Simulation summary

r2SCAN meta-GGA run on AgTi2(AsO4)3 in R-3c finished: formation enthalpy = -1.90 eV atom⁻¹
r2SCAN meta-GGA run on SrVO3Cl in Pnma finished: 3d-projected electron count per V site in the occupied bands = 2.9, occupied V 3d band centre relative to the VBM = -3.67 eV, 2p-projected electron count per O site in the occupied bands = 4.8, occupied O 2p band centre relative to the VBM = -2.57 eV, 3p-projected electron count per Cl site in the occupied bands = 5.7, occupied Cl 3p band centre relative to the VBM = -0.83 eV
HSE06 hybrid DFT run on CsLiSe in P4/nmm finished: calculated energy band gap = 3.28 eV
r2SCAN meta-GGA run on Sr₂Pd₉Al₁₆ in Immm finished: elastic stiffness C11 = 201 GPa, elastic stiffness C12 = 80.6 GPa, elastic stiffness C13 = 78.5 GPa, elastic stiffness C22 = 140 GPa, elastic stiffness C23 = 77.8 GPa, elastic stiffness C33 = 187 GPa